SnGeO4 [P21/c], +2% biaxial strain in the (001) plane by MACE-MPA-0 (machine-learned potential) -> energy relative to the unstrained structure 8.124 meV atom⁻¹, mean in-plane normal stress in the tension-positive convention 5.614 GPa
ordered Ge₂.₅Si₀.₅N₄ [R3̄m, No. 166], -1.5% biaxial strain in the (0001) plane by PET-OMat-S+D3(BJ) (machine-learned potential) -> energy relative to the unstrained structure 8.961 meV atom⁻¹, mean in-plane normal stress in the tension-positive convention -10.37 GPa
Hf₂ZrNbO₈ [Amm2, No. 38], -0.5% biaxial strain in the (010) plane by DFT (PBEsol) -> energy relative to the unstrained structure 0.642 meV atom⁻¹, mean in-plane normal stress in the tension-positive convention -1.579 GPa
pre-perovskite PbTiO₃, +3.6% biaxial strain in the (001) plane by r2SCAN meta-GGA -> energy relative to the unstrained structure 9.097 meV atom⁻¹, mean in-plane normal stress in the tension-positive convention 2.832 GPa
SrPbTi₂O₆ [Fm3̄m, No. 225], +0.75% uniaxial strain along [111] by DFT (PBE) -> energy relative to the unstrained structure 0.500 meV atom⁻¹, σ (uniaxial, tension positive) 1.905 GPa
HfNI, two-dimensional crystal, -2% biaxial strain in its plane by PET-OMat-S+D3(BJ) (machine-learned potential) -> energy relative to the unstrained structure 12.31 meV atom⁻¹, avg. in-plane σ_2D (tension > 0) -5.340 N/m
FePt3 [P4/mmm], -0.8% uniaxial strain along [001] by SevenNet-0 (machine-learned potential) -> energy relative to the unstrained structure 0.278 meV atom⁻¹, σ (uniaxial, tension positive) -0.753 GPa
Zr2WTiSi4 [Pm], -0.8% uniaxial strain along [100] by SevenNet-l3i5 (machine-learned potential) -> energy relative to the unstrained structure 0.715 meV atom⁻¹, σ (uniaxial, tension positive) -1.795 GPa
In₂GaPAs₂ [Cm, No. 8], +1% biaxial strain in the (001) plane by r2SCAN+D4 -> energy relative to the unstrained structure 1.807 meV atom⁻¹, mean in-plane normal stress in the tension-positive convention 1.135 GPa
CsInCl₄ [P4₂/nmc, No. 137], -1.5% biaxial strain in the (001) plane by PET-OMat-S (machine-learned potential) -> energy relative to the unstrained structure 0.758 meV atom⁻¹, mean in-plane normal stress in the tension-positive convention -0.207 GPa
ordered Sn₀.₁₂₅Si₀.₈₇₅ [P2₁/m, No. 11], +1.6% uniaxial strain along [001], other dimensions held by MACE-MPA-0 (machine-learned potential) -> energy relative to the unstrained structure 2.579 meV atom⁻¹, σ (uniaxial, tension positive) 2.319 GPa
Ti₄C₃N [R3̄m, No. 166], -3% biaxial strain in the (0001) plane by GFN1-xTB (tight binding) -> energy relative to the unstrained structure 27.29 meV atom⁻¹, mean in-plane normal stress in the tension-positive convention -15.88 GPa
zinc-blende ZnSe [F-43m], -1% biaxial strain in the (001) plane by PET-OMat-S+D3(BJ) (machine-learned potential) -> energy relative to the unstrained structure 1.073 meV atom⁻¹, mean in-plane normal stress in the tension-positive convention -0.768 GPa
WMoS₂Se₂, two-dimensional crystal, +1.5% biaxial strain in its plane by GFN1-xTB (tight binding) -> energy relative to the unstrained structure 4.852 meV atom⁻¹, avg. in-plane σ_2D (tension > 0) 1.622 N/m
Sn₄CuAu₃ [P3̄m1, No. 164], -2% biaxial strain in the (0001) plane by PW91 (remark: doubtful: it includes the strain energy of another functional's geometry) -> energy relative to the unstrained structure 9.489 meV atom⁻¹
Al2PSb [R3m], +2% biaxial strain in the (0001) plane, other dimensions held by DFT (PBEsol) -> energy relative to the unstrained structure 9.172 meV atom⁻¹, mean in-plane normal stress in the tension-positive convention 2.894 GPa
TiN, -3.6% uniaxial strain along [111] by GFN1-xTB (tight binding) -> energy relative to the unstrained structure 10.15 meV atom⁻¹, σ (uniaxial, tension positive) -10.16 GPa
ordered WS₀.₇₅Se₁.₂₅ [Pm, No. 6], +1.2% shear strain between [010] and [001] by MACE-MPA-0+D3(BJ) (machine-learned potential) -> energy relative to the unstrained structure 0.152 meV atom⁻¹, tangential stress 0.200 GPa
MnCoP [Pnma], -2.25% biaxial strain in the (001) plane by DFT (PBE) (remark: doubtful) -> energy relative to the unstrained structure 13.33 meV atom⁻¹
CdAs [Pbca, No. 61], +1.6% biaxial strain in the (001) plane by PET-OMAD-S (machine-learned potential) -> energy relative to the unstrained structure 3.285 meV atom⁻¹, mean in-plane normal stress in the tension-positive convention 1.430 GPa
CdZnSeTe [P3m1], -1% biaxial strain in the (0001) plane by Stillinger-Weber (force field) -> energy relative to the unstrained structure 1.761 meV atom⁻¹, mean in-plane normal stress in the tension-positive convention -1.036 GPa
HfNbTi₂O₈ [Cm, No. 8], +0.8% biaxial strain in the (100) plane by SevenNet-l3i5 (machine-learned potential) -> energy relative to the unstrained structure 1.178 meV atom⁻¹, mean in-plane normal stress in the tension-positive convention 1.769 GPa
Ti₆CN₅ [C2/m, No. 12], +2.25% biaxial strain in the (100) plane by PET-OMat-S (machine-learned potential) -> energy relative to the unstrained structure 15.60 meV atom⁻¹, mean in-plane normal stress in the tension-positive convention 11.24 GPa
ordered In₀.₅Al₀.₅N [P3m1, No. 156], -0.5% uniaxial strain along [0001] by DFT (PBEsol) -> energy relative to the unstrained structure 0.300 meV atom⁻¹, σ (uniaxial, tension positive) -1.401 GPa